Compound; Space group; Method; Result
defect chalcopyrite Ga₂Se₄Zn; -; r²SCAN; "field gradient Vzz (Zn) 0.53 ×10²¹ V/m²; field gradient's asymmetry (Zn) 0.00; quadrupole coupling size (Zn) 1.57 MHz; highest NQR line (Zn) 0.470 MHz; field gradient Vzz (Se) -20.2 ×10²¹ V/m²; field gradient's asymmetry (Se) 0.53"
cubic B₆O₁₃Zn₄; I4̄3m; r²SCAN; "field gradient Vzz (Zn) -4.43 ×10²¹ V/m²; field gradient's asymmetry (Zn) 0.00; quadrupole coupling size (Zn) 13.1 MHz; highest NQR line (Zn) 3.92 MHz; field gradient Vzz (B) -0.148 ×10²¹ V/m²; field gradient's asymmetry (B) 0.00"